DFT results

formula  space group  case  theory  remark  result
tetragonal strontium disulfide  I4/mcm, No. 140  -  r2SCAN with spin–orbit coupling  -  Seebeck coefficient along a at zero doping and T = 900 K -5 μV/K
ordered Hf0.5Zr0.5O2  P21, No. 4  Zr_{Hf}, in the growth environment that most promotes this defect  r2SCAN with HSE06 band edges  further charges may be stable  formation energy with the Fermi level at midgap -0.01 eV
cubic HfN(100)/orthorhombic ZnSb(010) interface  -  -  r2SCAN+rVV10 with HSE06 band edges  this method failed a lab check: a barrier's change between two metals on one substrate  n-SBH 0.65 eV; p-SBH -0.07 eV
monoclinic CaMg(AsO4)F  C2/c, No. 15  Mo_{As}  DD-RSH-CAM  -  (0/-) defect level above the top of the valence band 6.68 eV; (0/-) defect level below the bottom of the conduction band 2.15 eV
tetragonal La5PtZn4  P4/mmm, No. 123  -  r2SCAN  -  platinum electric field gradient (Vzz) -6.14 ×10²¹ V/m²; EFG asymmetry parameter η at the Pt site 0.00
orthorhombic LaIrIn  Pnma, No. 62  -  r2SCAN  -  iridium electric field gradient (Vzz) 26.8 ×10²¹ V/m²; EFG asymmetry parameter η at the Ir site 0.56
hexagonal calcium zinc oxysulfide  P63mc, No. 186  vanadium at the zinc position, in the growth environment that most promotes this defect  r2SCAN with HSE06 band edges  further charges may be stable  formation energy (charge +3, Fermi level at VBM) -1.48 eV; formation energy (charge +2, Fermi level at VBM) -1.40 eV
cubic Sr2Ca6PtAg  Fm-3m, No. 225  -  r2SCAN  -  strontium electric field gradient (Vzz) 0.00 ×10²¹ V/m²; calcium electric field gradient (Vzz) -3.97 ×10²¹ V/m²; EFG asymmetry parameter η at the Ca site 0.00; magnitude of the Ca quadrupole coupling constant 3.92 MHz; highest nuclear quadrupole resonance frequency of calcium 0.840 MHz; platinum electric field gradient (Vzz) 0.00 ×10²¹ V/m²